Simulation summary

According to HSE06, Hf3TaSiGe [Aem2] has a density of states within about 0.4 eV of the Fermi level of 0.326 states/eV per atom. At the HSE06 level, Ag2RuO2F4 [C2/m] shows an onset of strong absorption (10 per μm) of 2.049 eV, a reflectance at 589 nm of 34.41 %, a refractive index at 589 nm of 3.662, an extinction coefficient at 589 nm of 0.776, a refractive index at 193 nm of 1.727 and an extinction coefficient at 193 nm of 0.461.